Calculated properties

formula & symmetry & functional & remark & highest Γ-point phonon frequency [cm^-1] \\
\hline
hexagonal Ba₄PdCuZn₂ & P6̄m2, #187 & r2SCAN+D3(BJ) & without LO-TO splitting & 166 \\